Simulation summary

Task: estimate the DD-PBE0 on HSE06 geometries result for Mg on C's site next to S on C's site in C (space group Fd-3m) (charge +1, spin 1/2, about C3v symmetry, nucleus: C with 4 C at 1.47 to 1.57 Å, 1.47 Å from the atom with the most spin, mean of 6 alike).
Answer: A$_{iso}$(¹³C) -7.57 MHz, anisotropic ¹³C HFC A$_{aniso}$ (A∥ = A$_{iso}$ + 2A_aniso) 0.57 MHz and spin-up minus spin-down electron count in the atom's Voronoi cell -0.001 electrons